formula & system & theory & remark & energy relative to the polar Pca21 film [meV per formula unit] \\
\hline
polar orthorhombic (Pca21) HfO2 with Y on 6.25% of the cation sites and compensating vacancies on 1.56% of the O sites & clamped to the polar phase's (111) plane at +2% biaxial strain, in its own lowest orientation, one quasi-random Hf30Y2O63 cell & r2SCAN & not checked against measurements & 0.0 \\